{"formula": "RuNiPtIn", "sg": "#216", "xc": "HSE06 hybrid DFT", "theoretical bandgap energy [eV]": 0.00}